{"formula": "β-HgB₄O₇", "xc": "the study of doping limits (r2SCAN, against HSE06's band edges)", "p-type doping limit above the valence-band top [eV]": 1.34, "n-type doping limit below the conduction-band bottom [eV]": 0.43}
{"formula": "GeSi₉", "sg": "I-4", "xc": "the study of doping limits (r2SCAN, against HSE06's band edges)", "p-type doping limit above the valence-band top [eV]": -1.42, "n-type doping limit below the conduction-band bottom [eV]": -1.24}
{"formula": "AgScS₂", "sg": "P3m1", "xc": "the study of doping limits (r2SCAN, against HSE06's band edges)", "p-type doping limit above the valence-band top [eV]": 0.74, "n-type doping limit below the conduction-band bottom [eV]": 1.29, "lower doping limit [eV]": 0.74}
{"formula": "KGaGe₄Se₁₀", "sg": "I-4", "xc": "the study of doping limits (r2SCAN+rVV10, against HSE06's band edges)", "p-type doping limit above the valence-band top [eV]": 0.80}
{"formula": "TeO₃", "sg": "Fd-3m", "xc": "the study of doping limits (r2SCAN, against HSE06's band edges)", "p-type doping limit above the valence-band top [eV]": 0.82, "n-type doping limit below the conduction-band bottom [eV]": -2.99}
{"formula": "CdSe", "sg": "Pa-3", "xc": "the study of doping limits (r2SCAN+rVV10, against HSE06's band edges)", "p-type doping limit above the valence-band top [eV]": -0.26, "n-type doping limit below the conduction-band bottom [eV]": -1.24}
{"formula": "Sr₂ZnO₂Se", "sg": "R3m", "xc": "the study of doping limits (r2SCAN, against HSE06's band edges)", "p-type doping limit above the valence-band top [eV]": 0.42}
{"formula": "high-temperature tetragonal NbO(PO₄)", "xc": "the study of doping limits (r2SCAN, against HSE06's band edges)", "p-type doping limit above the valence-band top [eV]": 1.60, "n-type doping limit below the conduction-band bottom [eV]": -0.78}
{"formula": "TlY₂CuO₄", "sg": "P-3m1", "xc": "the study of doping limits (r2SCAN, against HSE06's band edges)", "p-type doping limit above the valence-band top [eV]": 0.30}
{"formula": "HfRuTe", "sg": "F-43m", "xc": "the study of doping limits (r2SCAN+rVV10, against HSE06's band edges)", "p-type doping limit above the valence-band top [eV]": -0.08, "n-type doping limit below the conduction-band bottom [eV]": -0.36}
{"formula": "HfTi₂O₆", "sg": "Pbcn", "xc": "the study of doping limits (r2SCAN, against HSE06's band edges)", "p-type doping limit above the valence-band top [eV]": 1.65, "n-type doping limit below the conduction-band bottom [eV]": 0.13}
{"formula": "B₃Se₂S", "sg": "C2/m", "xc": "the study of doping limits (r2SCAN+rVV10, against HSE06's band edges)", "p-type doping limit above the valence-band top [eV]": -1.73, "n-type doping limit below the conduction-band bottom [eV]": 0.22}
{"formula": "wurtzite-derived BeSiN₂", "xc": "the study of doping limits (r2SCAN, against HSE06's band edges)", "p-type doping limit above the valence-band top [eV]": 1.60, "n-type doping limit below the conduction-band bottom [eV]": 1.74}
{"formula": "BiCu₆Mg₄SbO₁₂", "sg": "P-31m", "xc": "the study of doping limits (r2SCAN+rVV10, against HSE06's band edges)", "p-type doping limit above the valence-band top [eV]": -0.11}
{"formula": "Ba₃PtO₄", "sg": "I4/mmm", "xc": "the study of doping limits (r2SCAN, against HSE06's band edges)", "p-type doping limit above the valence-band top [eV]": -0.07}
{"formula": "Mg₄B₆O₁₃", "sg": "I-43m", "xc": "the study of doping limits (r2SCAN, against HSE06's band edges)", "p-type doping limit above the valence-band top [eV]": 1.22, "n-type doping limit below the conduction-band bottom [eV]": 0.96}
{"formula": "MgTe", "sg": "F-43m", "xc": "the study of doping limits (r2SCAN, against HSE06's band edges)", "p-type doping limit above the valence-band top [eV]": 0.26, "n-type doping limit below the conduction-band bottom [eV]": -0.12}
{"formula": "B₅C₂N₅", "sg": "Cm", "xc": "the study of doping limits (r2SCAN+rVV10, against HSE06's band edges)", "p-type doping limit above the valence-band top [eV]": -1.09, "n-type doping limit below the conduction-band bottom [eV]": -0.48, "higher doping limit [eV]": -0.48}
{"formula": "Li2Mg5N4", "sg": "I-42m", "xc": "the study of doping limits (r2SCAN, against HSE06's band edges)", "p-type doping limit above the valence-band top [eV]": 2.04, "n-type doping limit below the conduction-band bottom [eV]": 0.87, "lower doping limit [eV]": 0.87}
{"formula": "BaCdZnAs₂", "sg": "Cmme", "xc": "the study of doping limits (r2SCAN+rVV10, against HSE06's band edges)", "p-type doping limit above the valence-band top [eV]": -0.90, "n-type doping limit below the conduction-band bottom [eV]": -0.08}
{"formula": "MgZn₄O₅", "sg": "I-4m2", "xc": "the study of doping limits (r2SCAN, against HSE06's band edges)", "p-type doping limit above the valence-band top [eV]": 0.15, "n-type doping limit below the conduction-band bottom [eV]": -1.73}
{"formula": "Sn₂SeS", "sg": "Pmc2₁", "xc": "the study of doping limits (r2SCAN+rVV10, against HSE06's band edges)", "p-type doping limit above the valence-band top [eV]": -0.56, "n-type doping limit below the conduction-band bottom [eV]": 0.02}
{"formula": "Mg₂SeS₃", "sg": "P2₁", "xc": "the study of doping limits (r2SCAN+rVV10, against HSE06's band edges)", "p-type doping limit above the valence-band top [eV]": 0.03, "n-type doping limit below the conduction-band bottom [eV]": 1.14}
{"formula": "Pt2OS", "sg": "P-4m2", "xc": "the study of doping limits (r2SCAN, against HSE06's band edges)", "p-type doping limit above the valence-band top [eV]": -1.62, "n-type doping limit below the conduction-band bottom [eV]": 0.06}